Computed values

When the gas-phase dissociation AlH2(NHMe) → AlH(NHMe) + H is calculated with PBE0-D3(BJ)//ωB97X-D3(BJ) (remark: not checked against measurements), the energy required to break the bond at T = 0 K is 3.43 eV. When the gas-phase dissociation nHexNH2 → CH3CH2CH2CH2CH2 + CH2NH2 (parent molecule: hexylamine) is calculated with r2SCAN-D4//ωB97X-D3(BJ) (remark: not checked against measurements), the energy required to break the bond at T = 0 K is 3.07 eV. We ran B2GP-PLYP-D3(BJ)//ωB97X-D3(BJ) on GeBr2I → GeBrI + Br (gas phase) (remark: not checked against measurements) and found that its energy required to break the bond at T = 0 K is 1.60 eV. When the gas-phase dissociation Mo(SiMe3)F5 → Mo(SiMe3)F4 + F is calculated with PBE0-D3(BJ)//ωB97X-D3(BJ) (remark: not checked against measurements; the neutral has a lower form), the energy required to break the bond at T = 0 K is 3.56 eV. We ran PBE0-D3(BJ)//ωB97X-D3(BJ) on the dissociation of gaseous WF2(NH2) into WF2 and NH2 (remark: not checked against measurements; a ground state's spin is unsure) and found that its energy required to break the bond at T = 0 K is 3.92 eV. We ran ωB97M-V//ωB97X-D3(BJ) on the gas-phase dissociation SiCpH → SiH + Cp (remark: not checked against measurements) and found that its energy required to break the bond at T = 0 K is 3.13 eV. We ran ωB97M-V//ωB97X-D3(BJ) on the gas-phase dissociation CHF2CF2 → C2F4 + H (parent molecule: 1,1,2,2-tetrafluoroethyl radical) (remark: not checked against measurements) and found that its energy required to break the bond at T = 0 K is 2.08 eV. We ran ωB97M-V//ωB97X-D3(BJ) on vapor-phase Au(NH3) splitting into one gold atom and NH3 (remark: not checked against measurements) and found that its energy required to break the bond at T = 0 K is 0.46 eV. We ran CCSD(T)//ωB97X-D3(BJ) on the gas-phase dissociation C2F3Cl → CFClCF + F (parent molecule: chlorotrifluoroethylene) (remark: not checked against measurements) and found that its energy required to break the bond at T = 0 K is 5.40 eV. When the gas-phase dissociation EtSH → CH2SH + CH3 (parent molecule: ethanethiol) is calculated with CCSD(T)//ωB97X-D3(BJ) (remark: not checked against measurements), the energy required to break the bond at T = 0 K is 3.53 eV. We ran CCSD(T)//ωB97X-D3(BJ) on GeCl2(NH2)2 → GeCl(NH2)2 + Cl (gas phase) (remark: not checked against measurements) and found that its energy required to break the bond at T = 0 K is 4.16 eV. We ran PBE0-D3(BJ)//ωB97X-D3(BJ) on the gas-phase dissociation c-C5F10 → C5F9 (SMILES F[C]1C(F)(F)C(F)(F)C(F)(F)C1(F)F) + F (parent molecule: decafluorocyclopentane) (remark: not checked against measurements) and found that its energy required to break the bond at T = 0 K is 4.57 eV. When WCl2Br2 → WCl2Br + Br (gas phase) is calculated with CCSD(T)//ωB97X-D3(BJ) (remark: not checked against measurements), the energy required to break the bond at T = 0 K is 3.15 eV. We ran r2SCAN-D4//ωB97X-D3(BJ) on the gas-phase dissociation B(OiPr)3 → B(OiPr)2 + OiPr (remark: not checked against measurements) and found that its energy required to break the bond at T = 0 K is 5.49 eV. When the gas-phase dissociation MoCl3(OEt) → MoCl2(OEt) + Cl is calculated with ωB97M-V//ωB97X-D3(BJ) (remark: not checked against measurements), the energy required to break the bond at T = 0 K is 3.32 eV. When the gas-phase dissociation MoCp(NO) → MoCp + NO is calculated with r2SCAN-D4//ωB97X-D3(BJ) (remark: not checked against measurements; a ground state's spin is unsure), the energy required to break the bond at T = 0 K is 3.77 eV. When the gas-phase dissociation InMe2(NCO) → InMe2 + NCO is calculated with PBE0-D3(BJ)//ωB97X-D3(BJ) (remark: not checked against measurements), the energy required to break the bond at T = 0 K is 4.11 eV. When the gas-phase dissociation SiMe(NH2)3 → SiMe(NH2)2 + NH2 is calculated with r2SCAN-D4//ωB97X-D3(BJ) (remark: not checked against measurements), the energy required to break the bond at T = 0 K is 4.46 eV. We ran r2SCAN-D4//ωB97X-D3(BJ) on the gas-phase dissociation NHMe → CH3 + NH (parent molecule: methylaminyl radical) (remark: not checked against measurements) and found that its energy required to break the bond at T = 0 K is 3.22 eV. When the dissociation of gaseous La(SH)3 into La(SH)2 and SH is calculated with PBE0-D3(BJ)//ωB97X-D3(BJ) (remark: not checked against measurements), the energy required to break the bond at T = 0 K is 4.00 eV. We ran r2SCAN-D4//ωB97X-D3(BJ) on HfOCl2 → HfCl2 + O (gas phase) (remark: not checked against measurements) and found that its energy required to break the bond at T = 0 K is 7.45 eV. When the gas-phase dissociation AlH2(OSiH3) → AlH(OSiH3) + H is calculated with ωB97M-V//ωB97X-D3(BJ) (remark: not checked against measurements), the energy required to break the bond at T = 0 K is 3.64 eV. When the gas-phase dissociation SnH3(OiPr) → SnH2(OiPr) + H is calculated with r2SCAN-D4//ωB97X-D3(BJ) (remark: not checked against measurements), the energy required to break the bond at T = 0 K is 2.97 eV. When the gas-phase dissociation CHBr → CBr + H is calculated with CCSD(T)//ωB97X-D3(BJ) (remark: not checked against measurements; a ground state's spin is unsure; spin-contaminated), the energy required to break the bond at T = 0 K is 3.37 eV.